## Ni5GdSi3 (Pnma, No. 62)
DFT (r2SCAN) results
per-atom electron population of the occupied Gd(5d) states: 2.5
occupied Gd 5d band center relative to the Fermi level: -3.16 eV
per-atom electron population of the occupied Gd(4f) states: 7.1
occupied Gd 4f band center relative to the Fermi level: -4.73 eV
per-atom electron population of the occupied Ni(3d) states: 8.9
occupied Ni 3d band center relative to the Fermi level: -2.35 eV